Simulation summary

A-type lanthanum(III) oxide, N_{O}–V_{La}, charge -3, spin 1/2, on the O site with 6 La at a mean 2.73 Å, about C1 symmetry, nucleus: La with 6 O at 2.28 to 2.84 Å and 1 N at 2.73 Å, 2.73 Å from the atom with the most spin, mean of 2 alike
functional: HSE06
remark: the isotropic part lacks core polarization
isotropic ¹³⁹La hyperfine coupling a: -15.7 MHz
axial ¹³⁹La hyperfine coupling b (A∥ = a + 2b): 3.08 MHz